Computed values

According to DFT-r2SCAN, a neutral O-site vacancy in orthorhombic FeLuO3 has an energy of a vacancy of the most electronegative element of 5.01 eV and a change of the net moment by a vacancy of 0.00 μB.